First-principles data

formula, space group, case, functional, remark, surface energy [J/m²]
trigonal Ca2GeSe3(0001), P-3m1, -, r²SCAN+rVV10, may be polar, 1.80
tetragonal YSiF(111), P4/nmm, -, DFT (r2SCAN), -, 0.71
orthorhombic CsGaSb4(001), Pnma, -, r²SCAN+rVV10, -, 0.53
rhombohedral Mg2BeN2(10-10), R-3m, -, DFT (r2SCAN), -, 1.28
rhombohedral NF3(32-51), R3m, -, r²SCAN+rVV10, -, 0.08
Hg2GeSe4, Fddd, (101) surface, r²SCAN+rVV10, -, 0.17
hexagonal Li2Ti3Sb3(10-10), P63/mcm, -, DFT (r2SCAN), -, 0.55
orthorhombic Sr2MgBi2(150), Cmc21, -, r²SCAN+rVV10, -, 0.70
Y8CoAl7W8O48, P1, "(110) surface, no spin", r²SCAN+rVV10, may be polar, 1.72
rhombohedral CdAlGe3Si3AsS(0001), R3m, -, DFT (r2SCAN), -, 0.88
orthorhombic Zr6Ta2O17(100), Ima2, -, DFT (r2SCAN), may be polar, 2.60
cubic Mo3Ir(100), Pm-3n, -, DFT (r2SCAN), -, 3.00
ZnSi2Se, R3m, (01-12) surface, DFT (r2SCAN), may be polar, 1.00
trigonal BiGe2O6(10-12), P-31m, -, r²SCAN+rVV10, -, 0.99
monoclinic V3CrCoB4(001), Cm, nonmagnetic calculation, DFT (r2SCAN), -, 3.86
tetragonal K2HgGeTe4(110), I-42m, -, DFT (r2SCAN), perhaps lowered by a distortion, 0.51